First-principles data

1. rhombohedral InGaZnO4 in R3m, no. 160, neutral Zn antisite on the In site, 28-site supercell: DFT-LDA (remark: doubtful: a missing or small moment may come from starting with too little spin, or none) calculated maximum bandgap in the neighbourhood of the Fermi energy 1.292 eV, calculated HOMO-LUMO energy gap ΔEHL 0.000 eV [experimental value: undoped InGaZnO4 (R-3m): band gap = 3.5 eV (single crystal)]
2. hexagonal ZnSnN2 in P-6m2, no. 187, (11-20) slab, 7.3 Å thick: GGA-PBEsol N(E) within ~0.2 eV of EF 0.253 states/eV per atom